According to PBEsol, rhombohedral Al1 P3 [R-3m, No. 166] has an elastic constant C33 of 110.7 GPa, an elastic constant C44 of 29.93 GPa, a Poisson's ratio (Hill average) of 0.280, a longitudinal speed of sound in a polycrystal of 6.682 km/s, a transverse speed of sound in a polycrystal of 3.694 km/s and an elastic Debye temperature of 481.3 K.
According to HSEsol, monoclinic Hf2 Ir6 Pt3 Zr1 [C2/m, No. 12] (biaxially strained by -1.5% in the (001) plane) has a theoretical band gap of 0.0 eV.
At the r2SCAN level, orthorhombic Ag1 Cu4 Pt4 Ti1 [Pmmm, No. 47] (under an applied pressure of 5 GPa) (remark: without LO-TO splitting) shows a top optical phonon of 275 cm-1.
At the HSE06 level, tetragonal Mg1 Na2 Se4 Sn1 [I-4, No. 82] (under an applied pressure of 1 GPa) shows a theoretical band gap of 2.7 eV.
At the PET-MAD-S 1.6 (machine-learned potential) level, tetragonal As1 B2 N1 [I-42d, No. 122] shows a mean lattice thermal conductivity at 300 K of 76.67 W/(m K), a lattice thermal conductivity across the c axis at 300 K of 80.06 W/(m K), a lattice thermal conductivity along the c axis at 300 K of 69.89 W/(m K) and a mean lattice thermal conductivity at 300 K with a single isotope of each element of 77.76 W/(m K).
At the HSE06 level, orthorhombic C2 Ti1 V2 [Immm, No. 71] (remark: without LO-TO splitting) shows a top optical phonon of 714 cm-1.
At the HSE06 level, TiMnGa2 [P4/mmm] (remark: doubtful) shows a volume of 16 Å³/atom.
At the PBEsol level, Ti2Zn5Ir [I4/mmm] shows a density of 8.992 g/cm³, a mean distance to the nearest neighbour of 2.653 Å, a lattice constant a of 5.306 Å, a lattice constant c of 8.066 Å, a mean distance from Ir to its 12 nearest neighbours of 2.720 Å and a mean distance from Zn to its 12 nearest neighbours of 2.720 Å.
According to LDA, monoclinic Au2 F8 Mg1 [C2/m, No. 12] (remark: doubtful) has a hole mass (harmonic mean over directions) of 5.825 m_e.
At the r²SCAN+rVV10 level, triclinic As1 Bi9 Sb2 [P1, No. 1] (remark: without LO-TO splitting) shows a top optical phonon of 157 cm-1.
At the WC level, tetragonal Ni1 Pt2 V1 [P4/mmm, No. 123] (remark: doubtful: it includes the strain energy of another functional's geometry) shows an energy of formation of -0.4 eV/atom.
At the HSE06 level, orthorhombic Ga1 H4 In1 Na2 [Amm2, No. 38] (+1.6% strain applied along the [001] axis) shows a lowest optical phonon at the zone centre (negative if imaginary) of -42.36 cm⁻¹.
At the r2SCAN level, monoclinic Li1 Mg2 Se4 Tl1 [Cm, No. 8] (remark: doubtful) shows a mean electronic relative permittivity of 5.833 and a long-wavelength refractive index (mean over directions) of 2.415.
According to MS1, trigonal Se7 Ta1 Te1 W3 [P3m1, No. 156] (remark: doubtful: it includes the strain energy of another functional's geometry) has an energy of formation of -0.5 eV/atom.
According to r²SCAN+D4, SrAl2O4 [C2] (+1.5% biaxial strain in the (010) plane) has a mean electronic relative permittivity of 2.742 and a long-wavelength refractive index (mean over directions) of 1.656. When unstrained SrAl2O4 (P21) is measured, the refractive index is 1.663 (at 589 nm, greatest principal value).
According to HISS, orthorhombic Ca2 Ga3 [Immm, No. 71] (in the unit cell of Ca2Al3) has a density of states within about 0.2 eV of the Fermi level of 0.447 states/eV per atom.